First-principles data

formula; space group; case; theory; remark; result
methylated amorphous SiO2 (a model of SiOCH), with 2.8 Si-CH3 and 1.4 OH per nm²; -; "reaction Hthd → thd* + H* (by O-H scission, opening one of the surface's Si-O bonds; Hthd = 2,2,6,6-tetramethyl-3,5-heptanedione (enol)), 1.45 nm² cell, gas at 10 Pa"; transition-state theory on rev-vdW-DF2//r2SCAN+rVV10; "this method missed its lab check on sticking probabilities; one patch of a glass that a learned potential made; the slab may have a lower form; with estimated vibrations"; log10 of the rate constant from the adsorbed state in s⁻¹ at 250 °C -6.7
GaAs (gallium arsenide); F-43m; ordered substitutional alloy with C occupying 1/8 of the Ga sites, F-43m Ga7CAs8 cell, zero net charge, [111] tensile loading, transverse and shear stresses relaxed; r2SCAN; run without spin, though a magnetic state lies lower at the highest stress; "transverse strain ε⊥ orthogonal to [1-10] and the load under an applied tensile strain of 1% -0.2 %; transverse strain ε⊥ orthogonal to [1-10] and the load under an applied tensile strain of 2.5% -0.5 %; transverse strain ε⊥ orthogonal to [1-10] and the load under an applied tensile strain of 5% -1.0 %; transverse strain ε⊥ orthogonal to [1-10] and the load under an applied tensile strain of 6.2% -1.3 %; transverse strain ε⊥ orthogonal to [1-10] and the load under an applied tensile strain of 7.5% -1.5 %; transverse strain ε⊥ orthogonal to [1-10] and the load under an applied tensile strain of 10% -1.8 %"
the gas-phase dissociative electron attachment e⁻ + NEtMe → C2H5⁻ + NMe; -; parent molecule: ethylmethylaminyl radical; PBE0-D3(BJ)//ωB97X-D3(BJ); not checked against measurements; thermochemical onset at 0 K 3.43 eV
neutral loss of NH2 on electron ionization of gaseous ReO3(NH2) (products: ReO3⁺ + NH2 + 2 e⁻); -; -; ωB97M-V//ωB97X-D3(BJ); not checked against measurements; thermochemical onset at 0 K 14.69 eV
Ru adatom on Ir(111); -; -; r2SCAN+rVV10; "this method missed its lab check on metal adatoms; functionals disagree on its spin"; E_ads (vs. isolated atom, negative = bound) -4.949 eV
the transition state of the gas-phase protolysis Rh(C2H4)2(acac) + HCOOH → Rh(C2H4)2(HCOO) + Hacac; -; "singlet path; Hacac: acetylacetone (enol), acac: acetylacetonate"; ωB97X-D3(BJ); -; "magnitude of ν_imag 696 cm-1; Hirshfeld charge of the first reactant fragment 0.09 e"
HfZrO4 (HZO); Pc; Al-Al pair (Al_Zr–Al_Zr), ferroelectric orthorhombic phase with alternating (001) planes of Hf and Zr, q = -2; r2SCAN; such values missed their lab check, which had only other elements; "Hf 4f binding energy shift relative to defect-free bulk in the initial-state approximation (single atom 2.7 Å from the defect centre) -0.28 eV; Hf 4f binding energy shift relative to defect-free bulk in the initial-state approximation (single atom 3.4 Å from the defect centre) -0.62 eV; Zr 3d binding energy shift relative to defect-free bulk in the initial-state approximation (single atom 4.3 Å from the defect centre) -0.61 eV"
reaction HCl* → Cl* + H* on Si-terminated CoSi2(111) precovered with 2.0 Co(Cp) per nm²; -; supercell area of 1.49 nm²; RPBE//rev-vdW-DF2; "the barrier may be too low, as DFT didn't follow the whole path; any barrier to entering the layer is left out"; transition-state energy referenced to the vapour-phase reactant 0.01 eV